Q: What does evGW@r2SCAN give for Cd2BiSbO6 (R-3) (on the lattice of Zn2BiSbO6)?
A: The calculated electronic band gap is 3.59 eV.

Q: What does HISS give for Au5NiBi (P4/mmm)?
A: The bulk modulus B is 113 GPa.